Simulation summary

Ba5Ga5Si (space group P-6m2) by r2SCAN meta-GGA → volume 30.1 Å³/atom
SiGeC2 (space group P3m1), at 2 GPa by GGA-PBEsol → volume 11.0 Å³/atom
O1-nickel(IV) oxide, initial space group C2/m by DFT-LDA → volume 9.2 Å³/atom
Mg2PdCu3 (space group R-3m) by EAM (force field) → volume 15.7 Å³/atom